{"compound": "Y2Ni3", "space_group": "Cmce", "system": "(110) surface, 8.8 Å film", "method": "HSE12s", "workfunction [eV]": 3.27}
{"compound": "PdNi3(010) surface", "space_group": "C2/m, no. 12", "system": "3.9 Å thick film", "method": "r2SCAN meta-GGA", "workfunction [eV]": 4.44}
{"compound": "Pt2Pd8Bi(100) surface", "space_group": "C2/m, no. 12", "system": "20.7 Å thick film", "method": "HSE06 hybrid DFT", "workfunction [eV]": 5.17}
{"compound": "TiSn4S5Se5", "system": "P-on-S substitution (P(S)) (site 1 of 5) in a sheet, 1/10 substitution", "method": "r2SCAN+rVV10", "workfunction [eV]": 6.32}
{"compound": "NiCu2Al(100) surface", "space_group": "I4/mmm, no. 139", "system": "7.0 Å thick film", "method": "vdW-DF2", "workfunction [eV]": 4.81}
{"compound": "Mg5Pd4Sn", "space_group": "P4/mmm", "system": "(110) surface, 8.8 Å film", "method": "r2SCAN meta-GGA", "workfunction [eV]": 4.01}
{"compound": "SrGaN(100) surface", "space_group": "P4/nmm, no. 129", "system": "9.4 Å thick film", "method": "mBEEF", "workfunction [eV]": 2.98}
{"compound": "NiHfAs2", "system": "(100) film, about 10 Å thick (on the ordered crystal's own axes)", "method": "HSE06 hybrid DFT", "workfunction [eV]": 4.46}
{"compound": "YAuSi(11-20) surface", "space_group": "P6_3mc, no. 186", "system": "10.6 Å thick film", "method": "r2SCAN meta-GGA", "workfunction [eV]": 4.07}
{"compound": "Heusler HfNi2Ga(110) surface", "system": "8.5 Å thick film", "method": "r2SCAN meta-GGA", "workfunction [eV]": 4.08}
{"compound": "AgCu9(110) surface", "space_group": "Pmmm, no. 47", "system": "6.3 Å thick film", "method": "r2SCAN meta-GGA", "remark": "doubtful", "workfunction [eV]": 4.76}
{"compound": "Y3Sb2Se(11-20) surface", "space_group": "P-3m1, no. 164", "system": "4.2 Å thick film", "method": "HSE06 hybrid DFT", "workfunction [eV]": 3.21}
{"compound": "Au3Ag2In4(11-20) surface", "space_group": "P3m1, no. 156", "system": "6.7 Å thick film", "method": "DFT (PBEsol)", "workfunction [eV]": 4.38}
{"compound": "WCrB", "space_group": "Pnma", "system": "(100) surface, 8.8 Å film", "method": "HSE06 hybrid DFT", "workfunction [eV]": 4.85}
{"compound": "RuBiO4", "space_group": "P21/c", "system": "(001) surface, 7.3 Å film", "method": "DFT (PBEsol)", "workfunction [eV]": 4.97}
{"compound": "W6Ag", "space_group": "C2/m", "system": "(110) surface, 8.1 Å film", "method": "optB88-vdW", "workfunction [eV]": 3.74}